rev-vdW-DF2 gives 3R-WSe$_{2}$ a calculated E$_{gap}$ of 1.0 eV. Experiment gives WSe2 (2H) a band gap of 1.2 eV (indirect, bulk). HSE predicts that AgZrZn$_{2}$ (No. 38) (on the lattice of MgZrZn2) has a calculated E$_{gap}$ of 0.0 eV. HSE gives Li3BN2 (P42/mnm) (at 15 GPa) a calculated E$_{gap}$ of 5.0 eV. PBE0 gives Pb$_{2}$SnMgSe$_{4}$ (No. 6) a calculated E$_{gap}$ of 2.1 eV. GGA-PBEsol gives Si$_{3}$GeN$_{4}$O$_{2}$ (No. 1) a calculated E$_{gap}$ of 4.1 eV. HSE gives V2MoIr (Fm-3m) a calculated E$_{gap}$ of 0.0 eV. HSE06+D3 predicts that Ca$_{2}$In$_{2}$S$_{5}$ (No. 164) (-1.6% biaxial strain in the (0001) plane) has a calculated E$_{gap}$ of 1.9 eV. HSE predicts that CsCd$_{2}$GaSe$_{4}$ (No. 121) (remark: doubtful: a reported test of magnetic order or of stability may not show what is said of it) has a calculated E$_{gap}$ of 1.1 eV. WC gives CaMg$_{2}$PAs (No. 156) a calculated E$_{gap}$ of 1.2 eV. PBEsol+D3(BJ) gives Zn$_{6}$Te$_{5}$O (No. 6) a calculated E$_{gap}$ of 0.0 eV. HSE gives SrAg$_{2}$Zn$_{2}$ (No. 139) a calculated E$_{gap}$ of 0.0 eV. HSE predicts that HfNiAl$_{5}$ (No. 123) has a calculated E$_{gap}$ of 0.0 eV.